{"compound": "Sr₃Ac₂N₄", "space_group": "C2/m, no. 12", "method": "DFT-r2SCAN", "sunlight absorbed by an opaque piece [%]": 72, "daylight through a 10 nm film [%]": 52, "width of hyperbolic range [eV]": 0.00, "mean interband ε2 from 800 to 2500 nm": 5.6}
{"compound": "Yb4As2O", "space_group": "I4/mmm", "method": "DFT-r2SCAN", "sunlight absorbed by an opaque piece [%]": 66, "daylight through a 10 nm film [%]": 64, "width of hyperbolic range [eV]": 0.00, "mean interband ε2 from 800 to 2500 nm": 15}
{"compound": "Ta₄SiTe₄", "space_group": "Pbam, no. 55", "method": "r2SCAN+rVV10", "sunlight absorbed by an opaque piece [%]": 60, "daylight through a 10 nm film [%]": 39, "width of hyperbolic range [eV]": 0.20, "mean interband ε2 from 800 to 2500 nm": 7.4}
{"compound": "Ag2MgTeS4", "space_group": "Imma", "method": "DFT-r2SCAN", "sunlight absorbed by an opaque piece [%]": 51, "daylight through a 10 nm film [%]": 21, "width of hyperbolic range [eV]": 0.00, "mean interband ε2 from 800 to 2500 nm": 11}
{"compound": "Mg₂AlB₆", "space_group": "Pbam, no. 55", "method": "DFT-r2SCAN", "sunlight absorbed by an opaque piece [%]": 40, "daylight through a 10 nm film [%]": 45, "width of hyperbolic range [eV]": 0.00, "mean interband ε2 from 800 to 2500 nm": 20}
{"compound": "Ta2MoTe6", "space_group": "C2/m", "method": "r2SCAN+rVV10", "sunlight absorbed by an opaque piece [%]": 61, "daylight through a 10 nm film [%]": 33, "width of hyperbolic range [eV]": 0.00, "mean interband ε2 from 800 to 2500 nm": 12}
{"compound": "FrZnBi", "space_group": "P-6m2", "method": "r2SCAN+rVV10", "sunlight absorbed by an opaque piece [%]": 65, "daylight through a 10 nm film [%]": 35, "width of hyperbolic range [eV]": 0.00, "mean interband ε2 from 800 to 2500 nm": 5.4}
{"compound": "BaSr₂GeO", "space_group": "P4/mmm, no. 123", "method": "r2SCAN+rVV10", "sunlight absorbed by an opaque piece [%]": 63, "daylight through a 10 nm film [%]": 39, "width of hyperbolic range [eV]": 0.00, "mean interband ε2 from 800 to 2500 nm": 9.2}
{"compound": "pyrite-type PbO2", "space_group": "Pa-3", "method": "DFT-r2SCAN", "sunlight absorbed by an opaque piece [%]": 77, "daylight through a 10 nm film [%]": 70, "mean interband ε2 from 800 to 2500 nm": 4.6}
{"compound": "MnGeON", "space_group": "P4/nmm", "method": "r2SCAN+rVV10", "sunlight absorbed by an opaque piece [%]": 72, "daylight through a 10 nm film [%]": 51, "width of hyperbolic range [eV]": 0.00, "mean interband ε2 from 800 to 2500 nm": 4.0}
{"compound": "Rb₂Cu₂ZrSe₄", "space_group": "C2/m, no. 12", "method": "r2SCAN+rVV10", "sunlight absorbed by an opaque piece [%]": 72, "daylight through a 10 nm film [%]": 56, "width of hyperbolic range [eV]": 0.00, "mean interband ε2 from 800 to 2500 nm": 1.2}
{"compound": "Ag₅F", "space_group": "Cm, no. 8", "method": "DFT-r2SCAN", "sunlight absorbed by an opaque piece [%]": 32, "daylight through a 10 nm film [%]": 58, "width of hyperbolic range [eV]": 0.00, "mean interband ε2 from 800 to 2500 nm": 22}
{"compound": "NiV₂Se₄", "space_group": "C2/m, no. 12", "method": "DFT-r2SCAN", "sunlight absorbed by an opaque piece [%]": 59, "daylight through a 10 nm film [%]": 41, "width of hyperbolic range [eV]": 0.00, "mean interband ε2 from 800 to 2500 nm": 14}
{"compound": "EuCd₂As₂", "space_group": "P3̄m1, no. 164", "method": "r2SCAN+rVV10", "sunlight absorbed by an opaque piece [%]": 64, "daylight through a 10 nm film [%]": 42, "width of hyperbolic range [eV]": 0.00, "mean interband ε2 from 800 to 2500 nm": 6.9}
{"compound": "Sr₂NiB₁₀", "space_group": "Pbam, no. 55", "method": "DFT-r2SCAN", "sunlight absorbed by an opaque piece [%]": 59, "daylight through a 10 nm film [%]": 30, "width of hyperbolic range [eV]": 0.08, "mean interband ε2 from 800 to 2500 nm": 6.0}
{"compound": "Ba₅Sn₃", "space_group": "I4/mcm, no. 140", "method": "DFT-r2SCAN", "sunlight absorbed by an opaque piece [%]": 58, "daylight through a 10 nm film [%]": 34, "width of hyperbolic range [eV]": 0.00, "mean interband ε2 from 800 to 2500 nm": 11}
{"compound": "ZrIrP", "space_group": "Pnma, no. 62", "method": "DFT-r2SCAN", "sunlight absorbed by an opaque piece [%]": 48, "daylight through a 10 nm film [%]": 18, "width of hyperbolic range [eV]": 0.00, "mean interband ε2 from 800 to 2500 nm": 21}
{"compound": "Ru₂NbIn", "space_group": "Fm3̄m, no. 225", "method": "DFT-r2SCAN", "sunlight absorbed by an opaque piece [%]": 43, "daylight through a 10 nm film [%]": 11, "mean interband ε2 from 800 to 2500 nm": 15}
{"compound": "ErAuPb", "space_group": "F-43m", "method": "DFT-r2SCAN", "sunlight absorbed by an opaque piece [%]": 47, "daylight through a 10 nm film [%]": 15, "mean interband ε2 from 800 to 2500 nm": 14}
{"compound": "BaGaBi", "space_group": "P63mc", "method": "r2SCAN+rVV10", "sunlight absorbed by an opaque piece [%]": 53, "daylight through a 10 nm film [%]": 25, "width of hyperbolic range [eV]": 0.00, "mean interband ε2 from 800 to 2500 nm": 19}
{"compound": "Sr3Ni2Sb4", "space_group": "C2/m", "method": "r2SCAN+rVV10", "sunlight absorbed by an opaque piece [%]": 55, "daylight through a 10 nm film [%]": 35, "width of hyperbolic range [eV]": 0.00, "mean interband ε2 from 800 to 2500 nm": 19}
{"compound": "Sr₂Bi", "space_group": "I4/mmm, no. 139", "method": "r2SCAN+rVV10", "sunlight absorbed by an opaque piece [%]": 66, "daylight through a 10 nm film [%]": 44, "width of hyperbolic range [eV]": 0.06, "mean interband ε2 from 800 to 2500 nm": 3.3}
{"compound": "ErAgSi", "space_group": "P-62m", "method": "DFT-r2SCAN", "sunlight absorbed by an opaque piece [%]": 51, "daylight through a 10 nm film [%]": 25, "width of hyperbolic range [eV]": 0.00, "mean interband ε2 from 800 to 2500 nm": 20}
{"compound": "TiWAs₄", "space_group": "Cm, no. 8", "method": "DFT-r2SCAN", "sunlight absorbed by an opaque piece [%]": 50, "daylight through a 10 nm film [%]": 19, "width of hyperbolic range [eV]": 0.00, "mean interband ε2 from 800 to 2500 nm": 17}